{"formula": "AuCu5Zn2", "sg": "Pbam, no. 55", "case": "V_Zn^0, 32-atom supercell, referenced to the pure elements", "xc": "PET-OMat-S (machine-learned potential)", "formation energy [eV]": 1.25}
{"formula": "CuAl2-type diiron boride", "xc": "MS-PBEl", "net magnetic moment [μB per atom]": 1.45, "lab value": "saturation moment per atom 1.28 μB (Al2Cu type, bulk magnetic measurements)"}
{"formula": "YRh2Bi2", "sg": "Pmmn, no. 59", "xc": "TM", "calculated band gap [eV]": 0.00}
{"formula": "ScRu2Bi", "sg": "Fm-3m, no. 225", "xc": "DFT (r2SCAN)", "lattice constant a [Å]": 6.466, "density [g/cm³]": 11.21, "mean distance to the nearest neighbour [Å]": 2.800, "shortest distance between two atoms [Å]": 2.800}
{"formula": "Sr2RuPt3Ge4", "sg": "P-4m2, no. 115", "case": "Pt_i^0, 30-atom supercell, referenced to the pure elements", "xc": "SOGGA", "remark": "doubtful: it includes the strain energy of another functional's geometry", "formation energy [eV]": 1.36}
{"formula": "CdZn4S4Se", "sg": "I-4m2, no. 119", "case": "(1 0 0) face, film thickness 3.9 Å", "xc": "DFT (r2SCAN)", "ionization potential [eV]": 6.09}
{"formula": "IrRhZn4Si2", "sg": "P-6m2, no. 187", "case": "(11-20) face, film thickness 8.1 Å", "xc": "DFT (r2SCAN)", "remark": "doubtful: the cells may differ in a second way, such as a distortion that only some of them made, so their differences needn't come from the stated change", "work function [eV]": 4.88}
{"formula": "Ga6P4AsSb", "sg": "P3m1, no. 156", "case": "As_P^0 (site 3 of 4), 36-atom supercell, referenced to the pure elements", "xc": "MACE-MPA-0 (machine-learned potential)", "formation energy [eV]": 0.10}
{"formula": "BaGaAl", "sg": "P-6m2, no. 187", "case": "(11-20) face, film thickness 8.9 Å", "xc": "PBEsol+D3(BJ)", "work function [eV]": 3.03}
{"formula": "HfTa2MoC4", "sg": "I-4m2, no. 119", "xc": "r2SCAN+rVV10+SOC", "formation energy [eV per atom]": -0.65}
{"formula": "Hf3PtS8", "sg": "P2/m, no. 10", "xc": "MACE-MPA-0+D3(BJ) (machine-learned potential)", "volume [Å³ per atom]": 20.6}
{"formula": "NbPt2S3Te3", "sg": "Cm, no. 8", "xc": "hybrid DFT (HSE06)", "calculated band gap [eV]": 0.00}
{"formula": "InAl4AsPSb3", "sg": "Cm, no. 8", "xc": "DFT-PBEsol", "energy of mixing from InAl4As2Sb3 and InAl4P2Sb3 in the Cm structure [meV/atom]": 0.413}
{"formula": "BaBi3", "sg": "Pm-3m, no. 221", "case": "(3 1 1) face, film thickness 7.6 Å", "xc": "DFT-PBEsol", "work function [eV]": 3.54}
{"formula": "MgZrN2", "sg": "Pnma, no. 62", "case": "(1 0 0) face, film thickness 9.6 Å", "xc": "DFT (LDA)", "calculated smallest direct gap [eV]": 1.873}
{"formula": "Cu9ZnGa2", "sg": "P4/mmm, no. 123", "case": "H_i^0, 48 atoms per supercell", "xc": "DFT (r2SCAN)", "density of states within about 0.4 eV of the Fermi level [states/eV per atom]": 0.266}